First-principles data

compound  system  theory  remark  removal energy at the easiest site found, with any ligands taken from the surface [eV]
reconstructed SrO-terminated tetragonal SrTiO3(001) after hydroxylation, with bridging OH on two Sr and lattice OH, in which 6.6 OH per nm² have been replaced by Br  removal of one surface atom as SrBr2(g), 1.21 nm² slab cell  r2SCAN+rVV10  not checked against measurements; a rebuilt layer, which a real surface needn't reach; an upper bound  3.33
diamond(100)-(2×1), with one H on each dimer atom, after adsorbing 3.0 HF per nm²  removal of one surface atom as CH2(g), 1.01 nm² cell  rev-vdW-DF2//r2SCAN+rVV10  not checked against measurements; a rebuilt layer, which a real surface needn't reach; an upper bound  5.98
reconstructed, initially clean β-Si3N4(0001) surface with 5.3 adsorbed Cl atoms per nm²  removal of one surface atom as SiCl4(g), 1.50 nm² slab cell  r2SCAN+rVV10  not checked against measurements; a rebuilt layer, which a real surface needn't reach; an upper bound  8.85
initially bare Ge(100), with buckled dimers (p(2×2)), after adsorbing 6.3 HCl per nm²  removal of one surface atom as GeH2Cl(g), 1.28 nm² cell  r2SCAN+rVV10  not checked against measurements; a rebuilt layer, which a real surface needn't reach; an upper bound  2.75
initially bare CoSi2(111), ending in a Si-Co-Si trilayer, after adsorbing 3.6 S per nm²  removal of one surface atom as SiS(g), 1.10 nm² cell  RPBE//r2SCAN+rVV10  not checked against measurements; a rebuilt layer, which a real surface needn't reach; an upper bound  2.11
bare hexagonal La2O3(0001) after exchange of 5.8 O/nm², each for 2 Br  removal of one surface atom as LaBr3(g), 1.20 nm² slab cell  rev-vdW-DF2//r2SCAN+rVV10  not checked against measurements; a rebuilt layer, which a real surface needn't reach; an upper bound  5.41
palladium (111) surface, bare before adsorption, with 15.3 × 10¹⁴ Cl atoms/cm² adsorbed  removal of one surface atom as PdCl2(g), 0.79 nm² slab cell  rev-vdW-DF2//r2SCAN+rVV10  not checked against measurements; a rebuilt layer, which a real surface needn't reach; an upper bound; its electronic state is in doubt; r2SCAN+rVV10's magnetism here may be an artefact  3.56
surface obtained from clean α-Al2O3(1-102) by exchanging 6.6 O/nm² for 2 F apiece  removal of one surface atom as AlF3(g), 1.22 nm² slab cell  RPBE//r2SCAN+rVV10  not checked against measurements; a rebuilt layer, which a real surface needn't reach; an upper bound  2.64
gold (100) surface, bare before adsorption, with 17.8 × 10¹⁴ H atoms/cm² adsorbed  removal of one surface atom as AuH(g), 1.34 nm² slab cell  r2SCAN+rVV10  not checked against measurements; a rebuilt layer, which a real surface needn't reach; an upper bound  2.85
initially bare GaAs(110) surface at HCl coverage of 6.7 nm⁻²  removal of one surface atom as GaCl(g), 1.35 nm² slab cell  r2SCAN+rVV10  not checked against measurements; a rebuilt layer, which a real surface needn't reach; an upper bound  2.43
initially bare 4H-SiC(11-20), after adsorbing 18.6 Cl per nm²  removal of one surface atom as CCl4(g), 1.07 nm² cell  RPBE//r2SCAN+rVV10  not checked against measurements; a rebuilt layer, which a real surface needn't reach; an upper bound  2.54
bare buckled-dimer Si(100), p(2×2) cell, following nitrogen adsorption to 6.8 × 10¹⁴ cm⁻²  removal of one surface atom as Si(g), 1.18 nm² slab cell  rev-vdW-DF2//r2SCAN+rVV10  not checked against measurements; a rebuilt layer, which a real surface needn't reach; an upper bound  4.82